Simulation summary

crystal  space group  case  method  remark  b(⁹¹Zr) (axial hf coupling, A∥ = a + 2b) [MHz]
monoclinic ZrO₂  P2₁/c  defect pair of a Mg dopant on a Zr site and a Si dopant on a Zr site (MgZr–SiZr), charge -1, spin 1/2, about C1 symmetry, nucleus: Zr with 7 O at 2.09 to 2.19 Å, 2.09 Å from the atom with the most spin  DD-PBE0 on HSE06 geometries  this charge is never the stable one; the isotropic part lacks core polarization  0.47